At the r2SCAN level, Ni1 Y1 Zn11 (P-1, no. 2) shows a lattice parameter a of 4.996 angstrom, a length of lattice vector b of 6.668 angstrom and a unit-cell edge length c of 6.676 angstrom.

Measurements on Be1 S1 (cubic, F-43m) find a density of 2.36 g/cm³ (298 K). According to HSE06, Be1 S1 (P4_2/mnm, no. 136) has a lattice parameter a of 5.891 angstrom, a unit-cell edge length c of 3.447 angstrom, a crystallographic density D_x of 2.281 g/cm3, a mean nearest-neighbor separation of 2.081 angstrom and an average distance from S to its 4 nearest neighbors of 2.103 angstrom.

According to r2SCAN, C8 Hf2 Mo3 Ta3 (P1, no. 1) has a lattice parameter a of 3.143 angstrom, a length of lattice vector b of 7.120 angstrom and a unit-cell edge length c of 8.355 angstrom.

According to r2SCAN, a Nb-on-Sc substitution (Nb_{Sc}) in Ir3 Ru1 Sc4 (I4/mmm, no. 139) (1 out of 16) has a lattice parameter a of 4.526 angstrom, a unit-cell edge length c of 12.85 angstrom, an average bond length at the dopant site (8 nearest neighbors) of 2.723 angstrom and a relative variation of the volume per atom of 0.064 %.

At the PBEsol level, a W-on-Zn substitution (W_{Zn}) in orthorhombic ZnGeN2 (Pna2_1, no. 33) (1 out of 8) shows a lattice parameter a of 5.497 angstrom, a length of lattice vector b of 6.456 angstrom, a unit-cell edge length c of 5.205 angstrom, an average bond length at the dopant site (4 nearest neighbors) of 2.044 angstrom and a relative variation of the volume per atom of 2.030 %.

At the r2SCAN level, a Pt-on-Au substitution (Pt_{Au}) in Au1 Sr4 Zn3 (Pmm2, no. 25) (1 out of 4) shows a lattice parameter a of 4.549 angstrom, a length of lattice vector b of 4.590 angstrom, a unit-cell edge length c of 11.73 angstrom, an average bond length at the dopant site (2 nearest neighbors) of 2.577 angstrom and a relative variation of the volume per atom of -0.807 %.

According to r2SCAN, Ag1 Ba1 S2 Se1 Y1 (Cmcm, no. 63) has a lattice parameter a of 4.155 angstrom, a length of lattice vector b of 14.00 angstrom and a unit-cell edge length c of 10.62 angstrom.

At the r2SCAN level, Au1 Ba3 (Cmcm, no. 63) shows a lattice parameter a of 4.408 angstrom, a length of lattice vector b of 15.12 angstrom and a unit-cell edge length c of 11.80 angstrom.

At the r2SCAN level, a B-on-C substitution (B_{C}) (site 1 of 2) in C1 Mo2 (P-31m, no. 162) (1 out of 9) shows a lattice parameter a of 5.234 angstrom, a unit-cell edge length c of 4.747 angstrom, an average bond length at the dopant site (6 nearest neighbors) of 2.137 angstrom and a relative variation of the volume per atom of 0.592 %.

At the r2SCAN level, Bi1 O4 Te1 (P1, no. 1) shows a lattice parameter a of 5.611 angstrom, a length of lattice vector b of 6.988 angstrom and a unit-cell edge length c of 9.996 angstrom.

At the HSE06 level, Al1 B1 N2 (R3m, no. 160) shows a lattice parameter a of 2.841 angstrom and a unit-cell edge length c of 13.95 angstrom.

At the r2SCAN level, In5NAs3Sb (R3m) shows a lattice parameter a of 4.222 angstrom, a unit-cell edge length c of 52.42 angstrom, a crystallographic density D_x of 5.754 g/cm3, a mean nearest-neighbor separation of 2.519 angstrom and a shortest interatomic distance d_min of 2.159 angstrom.